DFT results

PET-OMAD-S (machine-learned potential) predicts that ScHfMo₂Ga₂ (Amm2) (under uniaxial strain of -3% in the [010] direction) has an elastic strain energy of 8.821 meV/atom and a uniaxial stress (tension positive) of -5.562 GPa.